We ran r2SCAN+U+rVV10 on Fe(CF3SO3)2·6H2O (space group P-1) and found that its first-neighbor distance r(H–O) is 0.97 Å, its first-neighbor distance r(C–F) is 1.33 Å, its first-neighbor distance r(S–O) is 1.45 Å and its first-neighbor distance r(Fe–O) is 2.10 Å.

We ran r²SCAN on EuHfO$_3$ (space group Imma, No. 74) and found that its first-neighbor distance r(Hf–O) is 2.08 Å and its first-neighbor distance r(Eu–O) is 2.48 Å.

We ran r²SCAN on SrCu2Au3 (space group P6/mmm) and found that its first-neighbor distance r(Cu–Au) is 2.63 Å and its first-neighbor distance r(Sr–Cu) is 3.27 Å.

We ran r2SCAN+rVV10 on Rb$_2$Sn$_2$(NH$_3$) (space group P2$_1$/c, No. 14) and found that its first-neighbor distance r(N–H) is 1.02 Å, its nearest-neighbour Sn–Sn distance is 2.91 Å and its first-neighbor distance r(Rb–N) is 3.01 Å.

We ran r2SCAN+U on Sc$_3$WO$_7$ (space group C222$_1$, No. 20) and found that its first-neighbor distance r(W–O) is 1.90 Å and its first-neighbor distance r(Sc–O) is 2.07 Å.

When SrLaAuO$_3$ (space group Cmcm, No. 63) is calculated with r²SCAN, the first-neighbor distance r(Au–O) is 2.00 Å, the first-neighbor distance r(La–O) is 2.39 Å and the first-neighbor distance r(Sr–O) is 2.42 Å.

We ran r²SCAN on TmCd$_2$SbO$_6$ (space group R3, No. 146) and found that its first-neighbor distance r(Sb–O) is 1.98 Å, its first-neighbor distance r(Tm–O) is 2.18 Å and its first-neighbor distance r(Cd–O) is 2.21 Å.

When Na$_2$ScPuSe$_4$ (space group P2/m, No. 10) is calculated with r2SCAN+rVV10, the first-neighbor distance r(Sc–Se) is 2.74 Å, the first-neighbor distance r(Pu–Se) is 2.89 Å and the first-neighbor distance r(Na–Se) is 2.93 Å.

We ran r²SCAN on SrScAu$_4$Zn$_2$ (space group R$\bar{3}$m, No. 166) and found that its first-neighbor distance r(Au–Zn) is 2.69 Å, its first-neighbor distance r(Sc–Au) is 2.73 Å and its first-neighbor distance r(Sr–Au) is 3.21 Å.

When Sr$_2$PdAuIn$_4$ (space group Amm2, No. 38) is calculated with r²SCAN, the first-neighbor distance r(Pd–In) is 2.79 Å, the first-neighbor distance r(Au–In) is 2.84 Å, the first-neighbor distance r(Sr–Pd) is 3.12 Å and the first-neighbor distance r(Sr–Au) is 3.17 Å.

We ran r²SCAN on YBiWO$_6$ (space group P$\bar{3}$1c, No. 163) and found that its first-neighbor distance r(W–O) is 1.93 Å, its first-neighbor distance r(Y–O) is 2.24 Å and its first-neighbor distance r(Bi–O) is 2.39 Å.

When BaTa4O11 (space group P6322) is calculated with r²SCAN, the first-neighbor distance r(Ta–O) is 1.96 Å and the first-neighbor distance r(Ba–O) is 2.60 Å.

When Cd$_3$In$_2$Se$_3$S$_3$ (space group R3, No. 146) is calculated with r2SCAN+rVV10, the first-neighbor distance r(In–S) is 2.49 Å, the first-neighbor distance r(Cd–S) is 2.54 Å, the first-neighbor distance r(Cd–Se) is 2.56 Å and the first-neighbor distance r(In–Se) is 2.58 Å.

When Na$_2$BaAg$_2$Sb$_2$ (space group R$\bar{3}$m, No. 166) is calculated with r2SCAN+rVV10, the first-neighbor distance r(Ag–Sb) is 2.81 Å, the first-neighbor distance r(Na–Ag) is 3.16 Å and the first-neighbor distance r(Ba–Sb) is 3.61 Å.

When CuCr$_4$S$_8$ (space group F$\bar{4}$3m, No. 216) is calculated with r²SCAN, the first-neighbor distance r(Cu–S) is 2.24 Å and the first-neighbor distance r(Cr–S) is 2.33 Å.

We ran r²SCAN on BaNb(BO$_3$)$_2$ (space group R$\bar{3}$, No. 148) and found that its first-neighbor distance r(B–O) is 1.37 Å, its first-neighbor distance r(Nb–O) is 2.04 Å and its first-neighbor distance r(Ba–O) is 2.84 Å.

We ran r²SCAN on Ag$_3$Au$_4$Al$_2$ (space group C2/m, No. 12) and found that its first-neighbor distance r(Au–Al) is 2.59 Å, its first-neighbor distance r(Ag–Al) is 2.79 Å and its first-neighbor distance r(Ag–Au) is 2.85 Å.

We ran r²SCAN on Ca2MgRh4Sb3 (space group P-4m2) and found that its first-neighbor distance r(Rh–Sb) is 2.55 Å, its first-neighbor distance r(Mg–Rh) is 2.63 Å and its first-neighbor distance r(Ca–Rh) is 3.29 Å.

We ran r2SCAN+rVV10 on GaICl$_6$ (space group P2$_1$, No. 4) and found that its first-neighbor distance r(Ga–Cl) is 2.14 Å and its first-neighbor distance r(I–Cl) is 2.34 Å.

When C12H12CoO6 (space group P21/c) is calculated with r2SCAN+rVV10, the first-neighbor distance r(H–O) is 0.97 Å, the first-neighbor distance r(H–C) is 1.08 Å, the first-neighbor distance r(C–O) is 1.26 Å, the nearest-neighbour C–C distance is 1.34 Å and the first-neighbor distance r(Co–O) is 2.07 Å.

We ran r²SCAN on YRuGa5 (space group P4/mmm) and found that its first-neighbor distance r(Ru–Ga) is 2.52 Å, its nearest-neighbour Ga–Ga distance is 2.65 Å and its first-neighbor distance r(Y–Ga) is 3.00 Å.

We ran r2SCAN+U on Cu$_3$Fe$_4$AmO$_{12}$ (space group Im$\bar{3}$, No. 204) and found that its first-neighbor distance r(Cu–O) is 1.88 Å, its first-neighbor distance r(Fe–O) is 2.00 Å and its first-neighbor distance r(Am–O) is 2.58 Å.

When TlBi$_2$UO$_8$ (space group Cmmm, No. 65) is calculated with r²SCAN, the first-neighbor distance r(U–O) is 2.06 Å, the first-neighbor distance r(Tl–O) is 2.07 Å and the first-neighbor distance r(Bi–O) is 2.26 Å.

When Bi$_2$CdNpO$_8$ (space group Cmmm, No. 65) is calculated with r²SCAN, the first-neighbor distance r(Np–O) is 2.03 Å, the first-neighbor distance r(Bi–O) is 2.18 Å and the first-neighbor distance r(Cd–O) is 2.21 Å.

We ran r²SCAN on Ta$_4$AlC$_2$ (space group Cmcm, No. 63) and found that its first-neighbor distance r(Ta–C) is 2.16 Å and its first-neighbor distance r(Ta–Al) is 2.60 Å.

When C$_4$H$_{11}$B$_{10}$ClNO$_3$Re (space group P1, No. 1) is calculated with r2SCAN+rVV10, the first-neighbor distance r(H–C) is 1.08 Å, the first-neighbor distance r(C–O) is 1.13 Å, the first-neighbor distance r(N–O) is 1.15 Å, the first-neighbor distance r(H–B) is 1.18 Å, the nearest-neighbour B–B distance is 1.73 Å and the first-neighbor distance r(N–Re) is 1.80 Å.

We ran r²SCAN on Fe$_5$Pt$_6$Ga (space group Immm, No. 71) and found that its first-neighbor distance r(Fe–Pt) is 2.60 Å, its first-neighbor distance r(Pt–Ga) is 2.62 Å and its nearest-neighbour Fe–Fe distance is 2.69 Å.

We ran r²SCAN on KEu(SeO$_3$)$_2$ (space group C2/c, No. 15) and found that its first-neighbor distance r(Se–O) is 1.69 Å, its first-neighbor distance r(Eu–O) is 2.38 Å and its first-neighbor distance r(K–O) is 2.66 Å.

When NiIrSi$_2$ (space group Pmm2, No. 25) is calculated with r²SCAN, the first-neighbor distance r(Ni–Si) is 2.29 Å and the first-neighbor distance r(Ir–Si) is 2.45 Å.

When Ta$_2$V$_3$P$_2$ (space group C2/m, No. 12) is calculated with r²SCAN, the first-neighbor distance r(V–P) is 2.35 Å and the first-neighbor distance r(Ta–P) is 2.55 Å.

We ran r2SCAN+rVV10 on Sr$_2$CaUS$_6$ (space group P2$_1$/c, No. 14) and found that its first-neighbor distance r(U–S) is 2.54 Å, its first-neighbor distance r(Ca–S) is 2.75 Å and its first-neighbor distance r(Sr–S) is 2.96 Å.

When In$_8$GaSn$_2$ (space group Immm, No. 71) is calculated with r²SCAN, the first-neighbor distance r(In–Ga) is 3.12 Å and the first-neighbor distance r(In–Sn) is 3.13 Å.